Simulation summary

Task: estimate the PBEsol result for LaCuOSe (space group P4/nmm) (+2% uniaxial strain along [100]).
Answer: ε(0) 21.2

Q: What does PBEsol give for KCuVN2 (space group P-4m2) ((001) biaxial strain, ε_∥ = -1.5%, ε_⊥ = 0)?
A: The average nearest-neighbor distance is 2.117 angstrom, the shortest N nearest-neighbour distance is 1.964 angstrom and the longest N–X distance (X = first-shell neighbor) is 1.964 angstrom.

Q: What does PBE+D3(BJ) give for Lu2Zn17 (space group R-3m) (ε_biax = +2.4% in the (0001) plane)?
A: The electronic DOS in a window of about ±0.4 eV centered on the Fermi energy is 0.235 states/eV per atom.

Q: What does PBEsol give for TaNbO5 (space group P2_1/m) (ε_biax = +3.6% in the (001) plane)?
A: The longest Ta–X distance (X = first-shell neighbor) is 2.104 angstrom and the strain along the (001) plane normal is -2.087 %.

Task: estimate the rev-vdW-DF2 result for VSeTe (space group P-6m2) (-2.4% biaxial strain in the (0001) plane).
Answer: atomic volume 21.8 Å³/atom

Q: What does PBEsol give for cubic LaAlO3 (space group Pm-3m) (-3% [001] uniaxial strain, lateral dimensions fixed)?
A: The strain energy is 12.17 meV per atom and the longitudinal stress in uniaxial tension (+) or compression (−) is -12.56 GPa.

Task: estimate the PET-OMAD-S (machine-learned potential) result for Na2TiO3 (space group C2/c) (+1% uniaxial deformation along [001]).
Answer: atomic volume 11.0 Å³/atom

Q: What does PBE give for hexagonal LuFeO3 (space group P6_3cm) (-2.4% [0001] uniaxial strain, lateral dimensions fixed)?
A: The net magnetization is 0.80 μ_B/atom.
In experiments on unstrained LuFeO3 (orthoferrite, Pnma), the saturation moment per atom is 0.0108 μB (in a saturating field, weak ferromagnetic moment of canted antiferromagnet).

Task: estimate the GFN1-xTB (tight binding) result for AlB3N2P2 (space group P3m1) (ε_biax = +1.2% in the (0001) plane).
Answer: atomic volume 11.0 Å³/atom

Q: What does PBEsol give for ScCrO3 (space group P4mm) (pressurized to 6 GPa)?
A: The cell length a is 3.664 angstrom, the c is 3.949 angstrom, the crystal density is 4.540 g/cm³, the average nearest-neighbor distance is 1.919 angstrom and the mean distance d_avg of the 4 nearest atoms from the Sc site is 2.155 angstrom.

Task: estimate the LDA result for Sc2InGaO6 (space group Cm).
Answer: atomic volume 12.2 Å³/atom

Q: What does mBJ give for Sc4In3YN8 (space group Pm)?
A: The directionally averaged hole effective mass (harmonic mean) is 0.785 m₀.

Q: What does PBE give for an atomically thin sheet of VBr3 (biaxial strain ε_∥ = +1.5%)?
A: The net magnetization is 0.50 μ_B/atom.

Q: What does PBEsol give for Ca3Zn6As3BiP2 (space group P31m) (-0.8% uniaxial deformation along [11-20])?
A: The calculated smallest direct gap is 0.396 eV.

Q: What does optB86b-vdW give for ordered Hg0.5Zn0.5Se (space group R3m) (remark: without LO-TO splitting)?
A: The maximum zone-center phonon frequency (no LO-TO splitting) is 203 cm⁻¹.

Task: estimate the PET-OMAD-S (machine-learned potential) result for NaLiLa2Se4 (space group P4/mmm).
Answer: frequency of the lowest Γ-point optical mode (negative values denote imaginary frequencies) -134.5 cm⁻¹

Q: What does optB88-vdW give for W2Re2SeTe7 (space group Pm)?
A: The electronic DOS in a window of about ±0.4 eV centered on the Fermi energy is 0.462 states/eV per atom.

Q: What does MACE-MPA-0 (machine-learned potential) give for Ag6Al5GaO12 (space group P-31m)?
A: The frequency of the lowest Γ-point optical mode (negative values denote imaginary frequencies) is 60.79 cm⁻¹.

Task: estimate the MACE-MPA-0 (machine-learned potential) result for ScTaO4 (space group I4_1/a) (remark: doubtful: the cell is unstable against strain in DFT).
Answer: elastic stiffness constant C11 -394.2 GPa, elastic stiffness constant C12 853.4 GPa, elastic stiffness constant C13 52.98 GPa, elastic stiffness constant C33 194.5 GPa and elastic stiffness constant C44 -49.16 GPa

Task: estimate the MACE-MPA-0 (machine-learned potential) result for Ba2TiTaO6 (space group P4/mmm).
Answer: isotropic shear modulus μ (Hill approximation) 86.65 GPa, Young's modulus E in the Hill approximation 216.9 GPa, elastic stiffness constant C11 292.2 GPa, elastic stiffness constant C12 99.24 GPa, elastic stiffness constant C13 87.53 GPa and elastic stiffness constant C33 199.8 GPa

Q: What does SevenNet-0 (machine-learned potential) give for Zr6CuZn (space group Pm-3)?
A: The formation energy is -0.05 eV per atom.

Task: estimate the PET-OMat-S (machine-learned potential) result for B2 NiMn (space group Pm-3m) (at 10 GPa) (remark: without LO-TO splitting).
Answer: maximum zone-center phonon frequency (no LO-TO splitting) 263 cm⁻¹

Q: What does PBE give for ordered Sn0.75Ge0.25O2 (space group Cmmm)?
A: The atomic volume is 11.9 Å³/atom.

Q: What does r2SCAN give for Pd5NiGe3 (space group Amm2) (-2.4% biaxial strain in the (001) plane)?
A: The longest Ni–X distance (X = first-shell neighbor) is 2.395 angstrom and the strain along the (001) plane normal is 3.235 %.